First-principles data

SnCdF6 in P312; QSGW; calculated E_gap: 9.5 eV